Compound, Symmetry, Case, Theory, Result
Ni3 W4, P6/mmm, in the Ta4Ni3 lattice, SCAN, N(E) within ~0.2 eV of E_F 1.244 states/eV per atom
ordered Zr2.5Ti0.5Sn, I4/mmm, +4.5% [001]/[110] shear strain, HSE12s, N(E) within ~0.2 eV of E_F 0.851 states/eV per atom; energy relative to the unstrained structure 11.77 meV per atom; stress in shear 3.886 GPa
Al1 H1 Se1, P1, -, HSE06+D3(BJ), calculated energy band gap 2.55 eV
In2Ga2AlAs2Sb3, Cm, -, hybrid DFT (HSE06), atomic volume 28.6 Å³/atom
Al2 Ga3 In1 Sb6, P3m1, -, hybrid DFT (HSE06), calculated minimum direct band gap 0.543 eV
Ca3Li2Al, P4/mmm, -, optB88-vdW, calculated energy band gap 0.00 eV
K1 Rh1 Se2, P-3m1, -, DFT-PBEsol, atomic volume 22.6 Å³/atom
ordered InAs0.25P0.75, Pm-3m, "uniaxially strained by +2% along [110], zero transverse strain", DFT-PBEsol, calculated energy band gap 0.00 eV
In1 Ru1 Zn1 Zr1, F-43m, -, hybrid DFT (HSE06), N(E) within ~0.2 eV of E_F 0.726 states/eV per atom; mean Fermi velocity ⟨v_F⟩ 3.674 10⁵ m/s
Hf1 S1 Se5 Ti1 Zr1, P1, -, optB88-vdW, atomic volume 24.4 Å³/atom
I4 Pb1 Tl2, C2/m, -, DFT-PBEsol, polycrystalline shear wave velocity 1.021 km s⁻¹; θ_D from the mean sound velocity 98.24 K
Hf1 Ta1 W1, Imma, -, DFT-PBEsol, frequency of the lowest Γ-point optical mode (negative values denote imaginary frequencies) 106.8 cm⁻¹; λ_ep 0.410; electron mean free path λ (300 K) 4.668 nm